DFT results

At the AFQMC on cohesion (against r2SCAN+rVV10) level, orthorhombic BeNNa in Cmce, orthorhombic shows a correction by AFQMC to the cohesive energy of -0.16 eV per atom. According to AFQMC on cohesion (against r2SCAN), low quartz (O2Si) has a correction by AFQMC to the cohesive energy of 0.00 eV per atom. At the AFQMC on cohesion (against r2SCAN) level, monoclinic AgF4Na in C2/m, monoclinic shows a correction by AFQMC to the cohesive energy of -0.19 eV per atom. According to AFQMC on cohesion (against r2SCAN), tetragonal BLiO4Si in I-4, tetragonal has a correction by AFQMC to the cohesive energy of 0.01 eV per atom.